- orthorhombic B$_4$OsRu (Pmm2, #25): PET-OMat-S (machine-learned potential) incompressibility 286 GPa
- AlInSc2O6 (Cm): MACE-MPA-0 (machine-learned potential) incompressibility 81 GPa